First-principles data

| Formula | Symmetry | Case | Theory | Remark | Ionisation energy [eV] |
|---|---|---|---|---|---|
| AlIn4P3As2 (11-20) surface | R3m | 6.2 Å thick film | DFT (PBE) | - | 5.05 |
| CdSnSSe | R3m | sheet, number of layers: 2 | HSE06@PBE | doubtful | 5.74 |
| tetradymite-type Sb2SeTe2 | - | sheet, number of layers: 3 | r2SCAN+D4 | - | 4.67 |
| alpha-Ga2O3 | R-3c | (0001) surface, 6.7 Å film | optB86b-vdW | - | 7.40 |